DFT results

- wz-ZnS, stress-free, single domain: DFT (LDA) (remark: not checked against measurements) piezo coefficient d33 2.0 pm/V, piezo coefficient d31 -1.3 pm/V, piezo coefficient d15 -3.6 pm/V, effective piezoelectric coefficient d33,f of a clamped film along c 1.17 pm/V
- calcium- and silicon-codoped wurtzite Al0.67Sc0.33N, with 2.08% and 2.08% of cation sites occupied, respectively, zero external stress, random alloy modelled by one Al30Sc16SiCaN48 SQS, no domain walls: DFT-PBEsol (remark: the same calculation in r2SCAN+rVV10 missed its lab check) piezo coefficient d33 29.0 pm/V, piezo coefficient d31 -10.4 pm/V, piezo coefficient d15 -2.9 pm/V, effective piezoelectric coefficient d33,f of a clamped film along c 14.28 pm/V
- Gd–Ce co-doped polar o-phase HfO2 (Pca2_1) with Gd on 6.25% and Ce on 3.12% of cation sites, compensated by vacancies on 1.56% of O sites, stress-free, one Hf29Gd2CeO63 SQS, monodomain, 1 = long axis, 3 = polarization direction with fluorite as the nonpolar reference: r²SCAN+rVV10 (remark: not checked against measurements) piezo coefficient d33 -2.2 pm/V, piezo coefficient d31 -1.8 pm/V, piezo coefficient d32 -2.3 pm/V, piezo coefficient d15 -1.8 pm/V, piezo coefficient d24 6.9 pm/V, effective piezoelectric coefficient d33,f of a clamped film along c -3.58 pm/V
- polar orthorhombic (Pca21) HfO2 with Y on 3.12% of the cation sites and Nb on 3.12% of the cation sites, stress-free, one Hf30YNbO64 SQS, monodomain, 1 = long axis, 3 = polarization direction with fluorite as the nonpolar reference: DFT-PBEsol (remark: not checked against measurements) piezo coefficient d33 -2.0 pm/V, piezo coefficient d31 -3.0 pm/V, piezo coefficient d32 -1.9 pm/V, piezo coefficient d15 -2.6 pm/V, piezo coefficient d24 7.9 pm/V, effective piezoelectric coefficient d33,f of a clamped film along c -3.55 pm/V
- wurtzite AlN with Li on 2.08% of the cation sites and Ti on 4.17% of the cation sites, stress-free, one quasi-random Al45Ti2LiN48 cell, single domain: DFT-HSE06 (remark: the same calculation in r2SCAN+rVV10 missed its lab check) piezo coefficient d33 6.4 pm/V, piezo coefficient d31 -2.5 pm/V, piezo coefficient d15 -2.5 pm/V, effective piezoelectric coefficient d33,f of a clamped film along c 4.74 pm/V
- La–Ga co-doped polar o-phase Hf0.5Zr0.5O2 (Pca2_1) with La on 3.12% and Ga on 3.12% of cation sites, compensated by vacancies on 1.56% of O sites, stress-free, one Hf15Zr15LaGaO63 SQS, monodomain, 1 = long axis, 3 = polarization direction with fluorite as the nonpolar reference: DFT (LDA) (remark: not checked against measurements) piezo coefficient d33 -4.2 pm/V, piezo coefficient d31 -0.7 pm/V, piezo coefficient d32 -3.1 pm/V, piezo coefficient d15 -1.5 pm/V, piezo coefficient d24 6.4 pm/V, effective piezoelectric coefficient d33,f of a clamped film along c -5.45 pm/V
- wurtzite GaN with 50% Sc on the cation sublattice, zero external stress, random alloy modelled by one Ga24Sc24N48 SQS, no domain walls: DFT (LDA) (remark: the same calculation in r2SCAN+rVV10 missed its lab check) piezo coefficient d33 67.7 pm/V, piezo coefficient d31 -23.0 pm/V, piezo coefficient d15 -2.5 pm/V, effective piezoelectric coefficient d33,f of a clamped film along c 22.26 pm/V
- polar orthorhombic (Pca21) HfO2 with Al on 12.5% of the cation sites, Ce on 6.25% of the cation sites and compensating vacancies on 3.12% of the O sites, stress-free, one quasi-random Hf26Al4Ce2O62 cell, single domain, axis 1 the long one and 3 along the polarization as counted from fluorite: DFT-HSE06 (remark: not checked against measurements; the polar phase is strongly distorted; uncertain, as one strain is very soft) piezo coefficient d33 -5.9 pm/V, piezo coefficient d31 -12.6 pm/V, piezo coefficient d32 -5.3 pm/V, piezo coefficient d15 -12.7 pm/V, piezo coefficient d24 6.5 pm/V
- wz-ZnO with 6.25% of the O sites vacant and no compensating defects, Zn48O45 periodic cell, no epitaxial constraint, relaxed lattice, free of domain walls: DFT (LDA) (remark: not checked against measurements; may be wrong, to judge by measurements) piezo coefficient d33 10.3 pm/V, piezo coefficient d31 -5.0 pm/V, piezo coefficient d15 -10.8 pm/V, effective piezoelectric coefficient d33,f of a clamped film along c 5.47 pm/V
- wurtzite Al0.75Sc0.25N with Mg on 4.17% of the cation sites and Si on 4.17% of the cation sites, stress-free, one quasi-random Al32Sc12Si2Mg2N48 cell, single domain: DFT-PBEsol (remark: the same calculation in r2SCAN+rVV10 missed its lab check) piezo coefficient d33 18.6 pm/V, piezo coefficient d31 -6.8 pm/V, piezo coefficient d15 -3.0 pm/V, effective piezoelectric coefficient d33,f of a clamped film along c 10.78 pm/V
- Hf0.75Zr0.25O2 (polar orthorhombic Pca2₁) doped with Ga on 6.25% of the cation sublattice and charge-balanced by vacancies on 1.56% of O sites, stress-free, one Hf23Zr7Ga2O63 SQS, monodomain, 1 = long axis, 3 = polarization direction with fluorite as the nonpolar reference: r²SCAN+rVV10 (remark: not checked against measurements) piezo coefficient d33 -1.6 pm/V, piezo coefficient d31 -3.8 pm/V, piezo coefficient d32 -2.3 pm/V, piezo coefficient d15 -4.2 pm/V, piezo coefficient d24 9.8 pm/V, effective piezoelectric coefficient d33,f of a clamped film along c -3.34 pm/V
- wurtzite-structure Al0.83Sc0.17N with 12.5% anion-site occupancy by oxygen and 4.17% charge-compensating metal-site vacancies, zero external stress, random alloy modelled by one Al38Sc8N42O6 SQS, no domain walls: DFT-PBEsol (remark: the same calculation in r2SCAN+rVV10 missed its lab check) piezo coefficient d33 18.1 pm/V, piezo coefficient d31 -7.0 pm/V, piezo coefficient d15 -3.1 pm/V, effective piezoelectric coefficient d33,f of a clamped film along c 10.61 pm/V
- wurtzite AlN with Ti on 8.33% of the cation sites and C on 8.33% of the anion sites, stress-free, one quasi-random Al44Ti4C4N44 cell, single domain: DFT-r2SCAN (remark: the same calculation in r2SCAN+rVV10 missed its lab check) piezo coefficient d33 7.0 pm/V, piezo coefficient d31 -2.6 pm/V, piezo coefficient d15 -2.0 pm/V, effective piezoelectric coefficient d33,f of a clamped film along c 5.17 pm/V
- polar orthorhombic (Pca21) HfO2 with Y on 12.5% of the cation sites and Nb on 12.5% of the cation sites, stress-free, one Hf24Y4Nb4O64 SQS, monodomain, 1 = long axis, 3 = polarization direction with fluorite as the nonpolar reference: DFT (LDA) (remark: not checked against measurements) piezo coefficient d33 -3.1 pm/V, piezo coefficient d31 -2.0 pm/V, piezo coefficient d32 -1.8 pm/V, piezo coefficient d15 -2.1 pm/V, piezo coefficient d24 9.2 pm/V, effective piezoelectric coefficient d33,f of a clamped film along c -4.45 pm/V
- wurtzite AlN with Sb on 33.3% of the cation sites, stress-free, one quasi-random Al32Sb16N48 cell, single domain: DFT-HSE06 (remark: the same calculation in r2SCAN+rVV10 missed its lab check; functionals disagree widely) piezo coefficient d33 2.7 pm/V, effective piezoelectric coefficient d33,f of a clamped film along c 2.41 pm/V
- wurtzite Al0.83Sc0.17N with 8.33% La on the cation sublattice, zero external stress, random alloy modelled by one Al36Sc8La4N48 SQS, no domain walls: r²SCAN+rVV10 (remark: this method missed its lab check) piezo coefficient d33 12.3 pm/V, piezo coefficient d31 -4.8 pm/V, piezo coefficient d15 -5.1 pm/V, effective piezoelectric coefficient d33,f of a clamped film along c 7.99 pm/V
- Pca2₁ ZrO2 with 6.25% La on cation sites and compensating vacancies on 1.56% of O sites, dopants filling adjacent cation planes perpendicular to the b axis in turn, stress-free Zr30La2O63 cell, monodomain, 1 = long axis, 3 = polarization direction with fluorite as the nonpolar reference: DFT (LDA) (remark: not checked against measurements) piezo coefficient d33 -4.9 pm/V, piezo coefficient d31 -1.0 pm/V, piezo coefficient d32 -1.8 pm/V, piezo coefficient d15 -3.1 pm/V, piezo coefficient d24 9.9 pm/V, effective piezoelectric coefficient d33,f of a clamped film along c -5.95 pm/V
- polar orthorhombic (Pca21) Hf0.5Zr0.5O2 with Y on 6.25% of the cation sites, Sc on 6.25% of the cation sites and compensating vacancies on 3.12% of the O sites, stress-free, one quasi-random Hf14Zr14Y2Sc2O62 cell, single domain, axis 1 the long one and 3 along the polarization as counted from fluorite: DFT-r2SCAN (remark: not checked against measurements; the polar phase is strongly distorted; functionals disagree widely) piezo coefficient d33 9.2 pm/V, effective piezoelectric coefficient d33,f of a clamped film along c 6.43 pm/V
- polar orthorhombic (Pca21) Hf0.5Zr0.5O2 with Al on 6.25% of the cation sites and W on 3.12% of the cation sites, stress-free, one Zr15Hf14Al2WO64 SQS, monodomain, 1 = long axis, 3 = polarization direction with fluorite as the nonpolar reference: DFT (LDA) (remark: not checked against measurements; uncertain, as one strain is very soft) piezo coefficient d33 -3.0 pm/V, piezo coefficient d31 -3.3 pm/V, piezo coefficient d32 -2.2 pm/V, piezo coefficient d15 -3.5 pm/V, piezo coefficient d24 9.5 pm/V
- wurtzite AlN with Zn on 4.17% of the cation sites and Hf on 4.17% of the cation sites, stress-free, one quasi-random Al44Zn2Hf2N48 cell, single domain: DFT-PBEsol (remark: the same calculation in r2SCAN+rVV10 missed its lab check) piezo coefficient d33 7.3 pm/V, piezo coefficient d31 -3.0 pm/V, piezo coefficient d15 -3.3 pm/V, effective piezoelectric coefficient d33,f of a clamped film along c 5.25 pm/V
- ZrO2 (polar orthorhombic Pca2₁) doped with Ba on 3.12% of the cation sublattice and charge-balanced by vacancies on 1.56% of O sites, stress-free, one Zr31BaO63 SQS, monodomain, 1 = long axis, 3 = polarization direction with fluorite as the nonpolar reference: DFT-r2SCAN (remark: not checked against measurements) piezo coefficient d33 -1.7 pm/V, piezo coefficient d31 -3.8 pm/V, piezo coefficient d32 -4.0 pm/V, piezo coefficient d15 -4.3 pm/V, piezo coefficient d24 7.8 pm/V, effective piezoelectric coefficient d33,f of a clamped film along c -3.99 pm/V
- wurtzite GaN with Li on 4.17% of the cation sites and Nb on 4.17% of the cation sites, stress-free, one quasi-random Ga44Li2Nb2N48 cell, single domain: DFT-r2SCAN (remark: the same calculation in r2SCAN+rVV10 missed its lab check) piezo coefficient d33 3.0 pm/V, piezo coefficient d31 -1.4 pm/V, piezo coefficient d15 -2.8 pm/V, effective piezoelectric coefficient d33,f of a clamped film along c 2.26 pm/V
- polar orthorhombic (Pca21) HfO2 with Y on 6.25% of the cation sites and Nb on 6.25% of the cation sites, stress-free, one Hf28Y2Nb2O64 SQS, monodomain, 1 = long axis, 3 = polarization direction with fluorite as the nonpolar reference: DFT-r2SCAN (remark: not checked against measurements) piezo coefficient d33 -1.6 pm/V, piezo coefficient d31 -4.5 pm/V, piezo coefficient d32 -1.8 pm/V, piezo coefficient d15 -3.5 pm/V, piezo coefficient d24 7.4 pm/V, effective piezoelectric coefficient d33,f of a clamped film along c -3.41 pm/V
- wurtzite GaN with 8.33% Dy on the cation sublattice, zero external stress, random alloy modelled by one Ga44Dy4N48 SQS, no domain walls: DFT-PBEsol (remark: the same calculation in r2SCAN+rVV10 missed its lab check) piezo coefficient d33 4.8 pm/V, piezo coefficient d31 -2.3 pm/V, piezo coefficient d15 -3.6 pm/V, effective piezoelectric coefficient d33,f of a clamped film along c 3.30 pm/V
- magnesium- and tantalum-codoped wurtzite GaN, with 8.33% and 4.17% of cation sites occupied, respectively, zero external stress, random alloy modelled by one Ga42Mg4Ta2N48 SQS, no domain walls: DFT-PBEsol (remark: the same calculation in r2SCAN+rVV10 missed its lab check) piezo coefficient d33 3.7 pm/V, piezo coefficient d31 -1.8 pm/V, piezo coefficient d15 -3.3 pm/V, effective piezoelectric coefficient d33,f of a clamped film along c 2.69 pm/V
- ZrO2 (polar orthorhombic Pca2₁) doped with Bi on 12.5% of the cation sublattice and charge-balanced by vacancies on 3.12% of O sites, stress-free, one Zr28Bi4O62 SQS, monodomain, 1 = long axis, 3 = polarization direction with fluorite as the nonpolar reference: DFT-PBEsol (remark: not checked against measurements; uncertain, as one strain is very soft) piezo coefficient d33 -4.1 pm/V, piezo coefficient d31 -4.8 pm/V, piezo coefficient d32 -5.9 pm/V, piezo coefficient d15 -15.0 pm/V, piezo coefficient d24 10.7 pm/V
- ferroelectric orthorhombic (Pca2_1) ZrO2 with 3.12% uncompensated oxygen vacancies (per O site), stress-free Zr32O62 cell, monodomain, 1 = long axis, 3 = polarization direction with fluorite as the nonpolar reference: DFT-PBEsol (remark: not checked against measurements) piezo coefficient d33 -4.5 pm/V, piezo coefficient d31 -1.3 pm/V, piezo coefficient d32 -2.8 pm/V, piezo coefficient d15 -2.7 pm/V, piezo coefficient d24 9.4 pm/V, effective piezoelectric coefficient d33,f of a clamped film along c -5.91 pm/V
- wurtzite GaN with Mg on 33.3% of the cation sites and Nb on 16.7% of the cation sites, stress-free, one quasi-random Ga24Mg16Nb8N48 cell, single domain: DFT-r2SCAN (remark: the same calculation in r2SCAN+rVV10 missed its lab check) piezo coefficient d33 11.9 pm/V, piezo coefficient d31 -4.1 pm/V, piezo coefficient d15 -2.4 pm/V, effective piezoelectric coefficient d33,f of a clamped film along c 8.05 pm/V
- wurtzite GaN with Zn on 12.5% of the cation sites and Mo on 4.17% of the cation sites, stress-free, one quasi-random Ga40Zn6Mo2N48 cell, single domain: r²SCAN+rVV10 (remark: this method missed its lab check) piezo coefficient d33 3.3 pm/V, piezo coefficient d31 -1.6 pm/V, piezo coefficient d15 -2.9 pm/V, effective piezoelectric coefficient d33,f of a clamped film along c 2.36 pm/V
- zinc- and hafnium-codoped wurtzite AlN, with 16.7% and 16.7% of cation sites occupied, respectively, zero external stress, random alloy modelled by one Al32Zn8Hf8N48 SQS, no domain walls: r²SCAN+rVV10 (remark: this method missed its lab check) piezo coefficient d33 12.4 pm/V, piezo coefficient d31 -4.7 pm/V, piezo coefficient d15 -3.2 pm/V, effective piezoelectric coefficient d33,f of a clamped film along c 7.95 pm/V
- ferroelectric orthorhombic (Pca2_1) HfO2 with 3.12% uncompensated oxygen vacancies (per O site), stress-free Hf32O62 cell, monodomain, 1 = long axis, 3 = polarization direction with fluorite as the nonpolar reference: DFT-PBEsol (remark: not checked against measurements) piezo coefficient d33 -3.2 pm/V, piezo coefficient d31 -1.9 pm/V, piezo coefficient d32 -1.8 pm/V, piezo coefficient d15 -1.9 pm/V, piezo coefficient d24 7.7 pm/V, effective piezoelectric coefficient d33,f of a clamped film along c -4.44 pm/V
- wurtzite AlN doped with Ca on 12.5% of cation sites and charge-compensated by vacancies on 4.17% of the N sites, zero external stress, random alloy modelled by one Al42Ca6N46 SQS, no domain walls: DFT (LDA) (remark: the same calculation in r2SCAN+rVV10 missed its lab check) piezo coefficient d33 10.4 pm/V, piezo coefficient d31 -4.4 pm/V, piezo coefficient d15 -4.9 pm/V, effective piezoelectric coefficient d33,f of a clamped film along c 6.90 pm/V